First-principles data

1. InGaZnO4 (amorphous, quench rate = 3 K/ps), O vacancy (charge +1; the missing O was bonded to 1 Ga and 3 Zn; nearest metals Ga at 1.8 Å, Zn at 2.1 Å, Zn at 2.9 Å, Zn at 3.1 Å and Ga at 3.3 Å): HSE06 on r2SCAN geometries (remark: not checked against measurements; a learned potential made the glass; it may ionize in a larger cell; this form is never the stable one in HSE06) standard deviation of the whole ESR pattern from In, Ga and H hyperfine splittings 91.5 mT, standard deviation of the whole ESR pattern from In, Ga and H hyperfine splittings (without the nucleus that adds most) 8.2 mT, participation ratio of the spin (as a share of a cell of about 170 atoms) 0.026